Computed values

| crystal | case | functional | remark | initial-state O 1s core-level shift (CLS) from the mean O binding energy in the defect-free film [eV] | O 1s binding energy shift without final-state effects, relative to the same atom in the absence of the defect [eV] |
|---|---|---|---|---|---|
| InGaZnO4 in the amorphous state | O atom (bonded to 1 In, 1 Ga and 1 Zn; 2.62 Å from the defect) at an O vacancy holding one H (charge -1; as H on metal; the missing O was bonded to 2 Ga and 1 Zn; nearest metals In at 2.0 Å, In at 2.1 Å, In at 2.4 Å, Ga at 2.8 Å and Ga at 3.5 Å) | r2SCAN | not checked against measurements; a learned potential made the glass; it may ionize in a larger cell; metals trap two of the electrons, and in HSE06 such forms are almost never as stable as charge +1; without the cell's charged background, about 0.2 eV higher per unit of positive charge; with the core hole its sign may differ | -0.29 | -0.40 |